HSE run on orthorhombic CuGe2P3 (100) surface [Imm2], 7.6 Å film (remark: doubtful: it includes the strain energy of another functional's geometry) finished: surface formation energy = 0.80 J/m^2
r²SCAN run on cubic La6In2N (111) surface [Fm-3m], 11.6 Å film finished: surface formation energy = 0.80 J/m^2
DFT-LDA run on rhombohedral CaZn (11-20) surface [R-3m], 10.9 Å film finished: vacuum work function = 3.41 eV
vdW-DF3-opt2 run on CaPd6As4 [P-6m2] finished: N(E) within ~0.4 eV of E_F = 0.550 states/eV per atom
HSE run on tetragonal CdIn2GeAs4 [I-42m], tin dopant on a germanium site (Sn_Ge), 1 in 4 finished: calculated width of the largest electronic gap close to E_F = 0.349 eV, calculated E_LUMO − E_HOMO = 0.349 eV
OFR2 run on rock-salt ZrC, antimony dopant on a zirconium site (Sb_Zr), 1 in 16 finished: N(E) within ~0.4 eV of E_F = 0.195 states/eV per atom
PET-OMat-S (machine-learned potential) run on trigonal CeAl2Ge2 (11-20) surface [P-3m1], 8.5 Å film finished: surface formation energy = 0.84 J/m^2
r²SCAN run on rhombohedral Mg2PtGaO6 [R3], cadmium dopant on a gallium site (Cd_Ga), 1 in 4 finished: a = 5.139 Å, lattice parameter c = 13.70 Å, average bond length at the dopant site (6 nearest neighbors) = 2.184 Å, change in cell volume per atom = 2.427 %
r²SCAN+SOC run on Ti2PtPdIn2 [P-6m2], Zn substituting for In (next to 3 Pd, 2 Pt and 6 Ti), 1 in 12 finished: N(E) within ~0.4 eV of E_F = 0.662 states/eV per atom
r²SCAN run on Cs2NbClI5 [I4mm] finished: N(E) within ~0.4 eV of E_F = 0.792 states/eV per atom
SOGGA run on Ru2CoNi3Al6 [P3m1], neutral Al-on-Ni antisite (site 1 of 3), 36-atom cell, from the pure elements (remark: doubtful: it includes the strain energy of another functional's geometry) finished: formation energy = 1.19 eV
HISS run on HfSnPtS6 [P312], sheet, 2 layers finished: ionization potential (IP) = 7.53 eV
r²SCAN+D3(BJ)-ATM run on MAX-phase V2CGe finished: cell volume per atom = 11.6 Å³/atom
HSE run on tetragonal Pb2HfRuO6 (100) surface [I4/m], 5.6 Å film (remark: doubtful: the run may have ended in a false, metastable or unconverged electronic or spin state) finished: calculated electronic band gap = 1.99 eV
optB88-vdW run on tetragonal Cs2GeClBr5 [I4mm], silicon dopant on a germanium site (Si_Ge), 1 in 4 (remark: doubtful: it includes the strain energy of another functional's geometry) finished: energy of substitution = -0.92 eV
rVV10 run on orthorhombic Mg2GeO4 [Pbam], neutral magnesium monovacancy (V_Mg), 28-atom cell finished: net spin magnetic moment per cell = 2 Bohr magnetons, maximum spin magnetic moment on a single atom = 0.508 Bohr magnetons
PET-OMat-S (machine-learned potential) run on orthorhombic Sc2Pt4AlSi [Amm2] finished: compression modulus = 158 GPa
HSE run on rhombohedral Pd3AuSn2Sb6 (0001) surface [R-3], 3.8 Å film (remark: doubtful: it includes the strain energy of another functional's geometry) finished: surface formation energy = 0.39 J/m^2
HSE run on monoclinic KAg3Te2 (110) surface [C2/m], 8.6 Å film finished: EA = 2.85 eV
DFT-LDA run on tetragonal Na2MgSnSe4 (100) surface [I-4], 6.9 Å film finished: calculated electronic band gap = 1.73 eV
LAK run on tetragonal MgLa2Sn8 [P4/mmm], neutral interstitial hydrogen atom (H_i), 33-atom cell finished: N(E) within ~0.4 eV of E_F = 0.475 states/eV per atom
HSE12 run on trigonal Pb2CdSe3 (10-10) surface [P-3m1], 7.3 Å film finished: ionization potential (IP) = 5.35 eV
r²SCAN run on orthorhombic LuScInF7 [Immm] finished: average distance from Lu to its 7 nearest neighbors = 2.183 Å
r²SCAN run on BeHgS2 [I-42d], (110) surface, 5.8 Å film finished: calculated electronic band gap = 2.53 eV